First-principles data

monoclinic NaGaSe2O8 (C2/m); PBEsol; lowest zone-centre optic mode frequency (negative when imaginary): 74.97 1/cm; one-third of the trace of the high-frequency dielectric tensor: 3.090; direction-averaged n(0): 1.758
monoclinic lanthanum lutetium yttrium oxide LaLuY2O6 (Pm), +1% uniaxial strain along [100], other dimensions held; PBEsol; lowest zone-centre optic mode frequency (negative when imaginary): 80.01 1/cm; one-third of the trace of the high-frequency dielectric tensor: 4.636; direction-averaged n(0): 2.153
1T-PdSe2; rVV10; lowest zone-centre optic mode frequency (negative when imaginary): 103.5 1/cm
tetragonal VIr2Rh intermetallic (P4/mmm); optB88-vdW; lowest zone-centre optic mode frequency (negative when imaginary): 107.5 1/cm
wurtzite ZnSe (P63mc), +0.5% uniaxial strain along [11-20]; r2SCAN; lowest zone-centre optic mode frequency (negative when imaginary): 54.57 1/cm; one-third of the trace of the high-frequency dielectric tensor: 6.300; direction-averaged n(0): 2.510; vs lab value: unstrained ZnSe (F-43m): electronic permittivity = 5.7; unstrained ZnSe (cubic, F-43m): refractive index = 2.6 (single crystal, at 633 nm)
hexagonal MoIr intermetallic (P-6m2); PET-MAD-S 1.6 (machine-learned potential); lowest zone-centre optic mode frequency (negative when imaginary): 138.5 1/cm
cubic indium bismuth antimonide In4BiSb3 (P-43m), +2.4% uniaxial strain along [001], other dimensions held; optB88-vdW; lowest zone-centre optic mode frequency (negative when imaginary): 23.94 1/cm
triclinic SO2 (P1), at 2 GPa; rVV10; lowest zone-centre optic mode frequency (negative when imaginary): 74.49 1/cm
orthorhombic MgGeZn2O4 (Pmm2); r2SCAN+rVV10; lowest zone-centre optic mode frequency (negative when imaginary): 84.81 1/cm
tetragonal beryllium calcium oxide BeCa3O4 (I-42m); PBEsol; lowest zone-centre optic mode frequency (negative when imaginary): 158.8 1/cm; one-third of the trace of the high-frequency dielectric tensor: 3.744; direction-averaged n(0): 1.935; double refraction (ne − no): -0.028
monoclinic barium calcium lead sulfide BaCa2Pb3S6 (C2/m); PBEsol; lowest zone-centre optic mode frequency (negative when imaginary): 46.51 1/cm; one-third of the trace of the high-frequency dielectric tensor: 7.754; direction-averaged n(0): 2.785
rhombohedral In4Ga3Sb3As4 (R3m); r2SCAN; lowest zone-centre optic mode frequency (negative when imaginary): 24.36 1/cm
tetragonal TaAu3 intermetallic (P4/nmm); r2SCAN; lowest zone-centre optic mode frequency (negative when imaginary): 47.30 1/cm
hexagonal Hf4AlPC2 (P-6m2); r2SCAN; lowest zone-centre optic mode frequency (negative when imaginary): 70.15 1/cm
Cd7STe6 (R-3m); PET-OMAD-S (machine-learned potential); lowest zone-centre optic mode frequency (negative when imaginary): -44.22 1/cm
tetragonal AgCdPO4 (I-4); PBEsol; lowest zone-centre optic mode frequency (negative when imaginary): 46.22 1/cm; one-third of the trace of the high-frequency dielectric tensor: 3.287; direction-averaged n(0): 1.813; double refraction (ne − no): -0.040